Computed values

Boltzmann equation in r2SCAN gives Al4SiO8 (C2/m, no. 12) (temperature: 300) a mean lattice thermal conductivity in r2SCAN at 300 K of 27.7 W/(m K), a lattice thermal conductivity in its worst direction at 300 K by the Boltzmann equation in r2SCAN of 17.12 W/(m K), a ratio of the best direction's lattice thermal conductivity to the worst's at 300 K by the Boltzmann equation in r2SCAN of 2.42, a mean width of the phonons, as a share of their frequency, at 300 K by the Boltzmann equation in r2SCAN of 1.02 % and a share of the lattice thermal conductivity that is tunnelling between modes at 300 K by the Boltzmann equation in r2SCAN of 2.00 %.
Boltzmann equation in r2SCAN gives ordered Ga0.5Al0.5N (R3m, no. 160) (temperature: 300) a mean lattice thermal conductivity in r2SCAN at 300 K of 152.8 W/(m K), a lattice thermal conductivity in its worst direction at 300 K by the Boltzmann equation in r2SCAN of 115.45 W/(m K), a ratio of the best direction's lattice thermal conductivity to the worst's at 300 K by the Boltzmann equation in r2SCAN of 1.49, a mean width of the phonons, as a share of their frequency, at 300 K by the Boltzmann equation in r2SCAN of 0.30 % and a share of the lattice thermal conductivity that is tunnelling between modes at 300 K by the Boltzmann equation in r2SCAN of 0.00 %.
Boltzmann equation in r2SCAN gives Sn3ZrO8 (P2/m, no. 10) (temperature: 300) a mean lattice thermal conductivity in r2SCAN at 300 K of 30.8 W/(m K), a lattice thermal conductivity in its worst direction at 300 K by the Boltzmann equation in r2SCAN of 25.17 W/(m K), a ratio of the best direction's lattice thermal conductivity to the worst's at 300 K by the Boltzmann equation in r2SCAN of 1.60, a mean width of the phonons, as a share of their frequency, at 300 K by the Boltzmann equation in r2SCAN of 1.00 % and a share of the lattice thermal conductivity that is tunnelling between modes at 300 K by the Boltzmann equation in r2SCAN of 2.00 %.
Boltzmann equation in r2SCAN predicts that wurtzite Ge0.5Si0.5 (temperature: 300) has a mean lattice thermal conductivity in r2SCAN at 300 K of 111.5 W/(m K), a lattice thermal conductivity in its worst direction at 300 K by the Boltzmann equation in r2SCAN of 97.88 W/(m K), a ratio of the best direction's lattice thermal conductivity to the worst's at 300 K by the Boltzmann equation in r2SCAN of 1.21, a mean width of the phonons, as a share of their frequency, at 300 K by the Boltzmann equation in r2SCAN of 0.16 % and a share of the lattice thermal conductivity that is tunnelling between modes at 300 K by the Boltzmann equation in r2SCAN of 0.03 %.
Boltzmann equation in r2SCAN gives TaSmCa2O6 (P21, no. 4) (temperature: 300) a mean lattice thermal conductivity in r2SCAN at 300 K of 1.9 W/(m K), a lattice thermal conductivity in its worst direction at 300 K by the Boltzmann equation in r2SCAN of 1.80 W/(m K), a ratio of the best direction's lattice thermal conductivity to the worst's at 300 K by the Boltzmann equation in r2SCAN of 1.12, a mean width of the phonons, as a share of their frequency, in r2SCAN at 300 K of 4.6 % and a share of the lattice thermal conductivity that is tunnelling between modes at 300 K by the Boltzmann equation in r2SCAN of 30.99 %.
In experiments on Al2O3 (phase not stated), the thermal conductivity is 29 W/(m K). Boltzmann equation in r2SCAN gives Al2O3 (Cmc21) (temperature: 300) a mean lattice thermal conductivity in r2SCAN at 300 K of 31.2 W/(m K), a lattice thermal conductivity in its worst direction at 300 K by the Boltzmann equation in r2SCAN of 24.03 W/(m K), a ratio of the best direction's lattice thermal conductivity to the worst's at 300 K by the Boltzmann equation in r2SCAN of 1.52, a mean width of the phonons, as a share of their frequency, at 300 K by the Boltzmann equation in r2SCAN of 0.72 % and a share of the lattice thermal conductivity that is tunnelling between modes at 300 K by the Boltzmann equation in r2SCAN of 1.05 %.
Boltzmann equation in r2SCAN predicts that GaAl4As5 (I-4) (temperature: 300) has a mean lattice thermal conductivity in r2SCAN at 300 K of 46.0 W/(m K), a lattice thermal conductivity in its worst direction at 300 K by the Boltzmann equation in r2SCAN of 44.61 W/(m K), a ratio of the best direction's lattice thermal conductivity to the worst's at 300 K by the Boltzmann equation in r2SCAN of 1.05, a mean width of the phonons, as a share of their frequency, at 300 K by the Boltzmann equation in r2SCAN of 0.30 % and a share of the lattice thermal conductivity that is tunnelling between modes at 300 K by the Boltzmann equation in r2SCAN of 0.00 %.
Boltzmann equation in r2SCAN gives Be2SeS (I-42d) (temperature: 300) a mean lattice thermal conductivity in r2SCAN at 300 K of 55.2 W/(m K), a lattice thermal conductivity in its worst direction at 300 K by the Boltzmann equation in r2SCAN of 52.37 W/(m K), a ratio of the best direction's lattice thermal conductivity to the worst's at 300 K by the Boltzmann equation in r2SCAN of 1.16, a mean width of the phonons, as a share of their frequency, at 300 K by the Boltzmann equation in r2SCAN of 0.30 % and a share of the lattice thermal conductivity that is tunnelling between modes at 300 K by the Boltzmann equation in r2SCAN of 0.31 %.
Boltzmann equation in r2SCAN predicts that Pt2Pd3K4Cs6C10 (P1, no. 1) (temperature: 300) has a mean lattice thermal conductivity in r2SCAN at 300 K of 2.36 W/(m K), a lattice thermal conductivity in its worst direction at 300 K by the Boltzmann equation in r2SCAN of 0.52 W/(m K), a ratio of the best direction's lattice thermal conductivity to the worst's at 300 K by the Boltzmann equation in r2SCAN of 11.46, a mean width of the phonons, as a share of their frequency, at 300 K by the Boltzmann equation in r2SCAN of 5.01 % and a share of the lattice thermal conductivity that is tunnelling between modes at 300 K by the Boltzmann equation in r2SCAN of 23.80 %.
Boltzmann equation in r2SCAN predicts that chalcopyrite SnBeP2 (temperature: 300) has a mean lattice thermal conductivity in r2SCAN at 300 K of 35.7 W/(m K), a lattice thermal conductivity in its worst direction at 300 K by the Boltzmann equation in r2SCAN of 33.18 W/(m K), a ratio of the best direction's lattice thermal conductivity to the worst's at 300 K by the Boltzmann equation in r2SCAN of 1.11, a mean width of the phonons, as a share of their frequency, at 300 K by the Boltzmann equation in r2SCAN of 0.28 % and a share of the lattice thermal conductivity that is tunnelling between modes at 300 K by the Boltzmann equation in r2SCAN of 0.39 %.
Boltzmann equation in r2SCAN gives MgIr2Se4 (Fd-3m) (temperature: 300) a mean lattice thermal conductivity in r2SCAN at 300 K of 18.2 W/(m K), a lattice thermal conductivity in its worst direction at 300 K by the Boltzmann equation in r2SCAN of 18.19 W/(m K), a ratio of the best direction's lattice thermal conductivity to the worst's at 300 K by the Boltzmann equation in r2SCAN of 1.00, a mean width of the phonons, as a share of their frequency, at 300 K by the Boltzmann equation in r2SCAN of 0.29 % and a share of the lattice thermal conductivity that is tunnelling between modes at 300 K by the Boltzmann equation in r2SCAN of 1.07 %.
Boltzmann equation in r2SCAN predicts that PbCs2Si (P-42c, no. 112) (temperature: 300) has a mean lattice thermal conductivity in r2SCAN at 300 K of 0.20 W/(m K), a lattice thermal conductivity in its worst direction at 300 K by the Boltzmann equation in r2SCAN of 0.20 W/(m K), a ratio of the best direction's lattice thermal conductivity to the worst's at 300 K by the Boltzmann equation in r2SCAN of 1.09, a mean width of the phonons, as a share of their frequency, at 300 K by the Boltzmann equation in r2SCAN of 5.43 % and a share of the lattice thermal conductivity that is tunnelling between modes at 300 K by the Boltzmann equation in r2SCAN of 48.38 %.
Boltzmann equation in r2SCAN predicts that Fe2YLuLi2H12 (I-42d, no. 122) (temperature: 300) has a mean lattice thermal conductivity in r2SCAN at 300 K of 3.32 W/(m K), a lattice thermal conductivity in its worst direction at 300 K by the Boltzmann equation in r2SCAN of 3.31 W/(m K), a ratio of the best direction's lattice thermal conductivity to the worst's at 300 K by the Boltzmann equation in r2SCAN of 1.01 and a mean width of the phonons, as a share of their frequency, in r2SCAN at 300 K of 4.0 %.
Boltzmann equation in r2SCAN predicts that sodium lutetium fluoride (P3, no. 143) (temperature: 300) has a mean lattice thermal conductivity in r2SCAN at 300 K of 2.34 W/(m K), a lattice thermal conductivity in its worst direction at 300 K by the Boltzmann equation in r2SCAN of 2.20 W/(m K), a ratio of the best direction's lattice thermal conductivity to the worst's at 300 K by the Boltzmann equation in r2SCAN of 1.19, a mean width of the phonons, as a share of their frequency, in r2SCAN at 300 K of 3.9 % and a share of the lattice thermal conductivity that is tunnelling between modes at 300 K by the Boltzmann equation in r2SCAN of 21.00 %.
Boltzmann equation in r2SCAN gives BeSiP2 (P-4m2, no. 115) (temperature: 300) a mean lattice thermal conductivity in r2SCAN at 300 K of 144.8 W/(m K), a lattice thermal conductivity in its worst direction at 300 K by the Boltzmann equation in r2SCAN of 115.27 W/(m K), a ratio of the best direction's lattice thermal conductivity to the worst's at 300 K by the Boltzmann equation in r2SCAN of 1.38, a mean width of the phonons, as a share of their frequency, at 300 K by the Boltzmann equation in r2SCAN of 0.23 % and a share of the lattice thermal conductivity that is tunnelling between modes at 300 K by the Boltzmann equation in r2SCAN of 0.04 %.
Boltzmann equation in r2SCAN gives Pt2Fe6YbBaSb24 (R-3, no. 148) (temperature: 300) a mean lattice thermal conductivity in r2SCAN at 300 K of 1.35 W/(m K), a lattice thermal conductivity in its worst direction at 300 K by the Boltzmann equation in r2SCAN of 1.30 W/(m K), a ratio of the best direction's lattice thermal conductivity to the worst's at 300 K by the Boltzmann equation in r2SCAN of 1.12, a mean width of the phonons, as a share of their frequency, at 300 K by the Boltzmann equation in r2SCAN of 1.79 % and a share of the lattice thermal conductivity that is tunnelling between modes at 300 K by the Boltzmann equation in r2SCAN of 17.39 %.